First-principles data

ωB97X-D3(BJ) predicts that the gas-phase silylation reaction VOCl₃ + SiH₂Cl₂ → VO(SiHCl₂)Cl₂ + HCl (remark: a species has a lower, rearranged form) has a length of the newly formed V–Si bond in the first product of 2.43 Å, a first-product Mayer bond order for the newly created V–Si bond of 0.87 and a V Hirshfeld charge (first product) of 0.37 e.